formula, space group, system, method, result
LiBGeO4(100) slab, I-4, 9.1 Å thick layer, PBE, valence band maximum below the vacuum level 7.16 eV
ordered SrS0.25Se0.75(10-10) slab, R-3m, 6.3 Å thick layer, PBEsol, valence band maximum below the vacuum level 4.26 eV
TiW4(100) slab, C2/m, 12.9 Å thick layer, PBE, surface formation energy 3.38 J m-2
ordered Ge0.5Sn0.5C(11-20) slab, R3m, 3.4 Å thick layer, PBEsol, WF 4.12 eV
K2HgO2, I4/mmm, -, TPSS, computed E_gap 2.35 eV
Li2CoTiO4, C2/m, -, rigid-ion Morse (force field), lowest zone-center optical phonon frequency (negative if imaginary) 158.5 cm⁻¹
Pt8GeSi3, P2/m, -, PBEsol, lattice parameter a 4.102 Å; lattice parameter b 5.572 Å; unit-cell edge length c 8.202 Å
La2Pd4CdPb(10-10) slab, P-3m1, 4.0 Å thick layer, PBE, density of electronic states g(E) within roughly 0.2 eV on either side of the Fermi level 0.749 states/eV per atom